Computed values

PBEsol on HSE06 geometries run on monoclinic ZrO2 (P21/c), Ag on Zr's site, charge -2, spin 1/2, about C1 symmetry, nucleus: Zr with 7 O at 1.99 to 2.28 Å, 3.71 Å from the atom with the most spin (remark: hardly checked against measurements for such a metal; the isotropic part lacks core polarization) finished: ⁹¹Zr anisotropic hyperfine coupling constant b (A∥ = a + 2b) = -1.49 MHz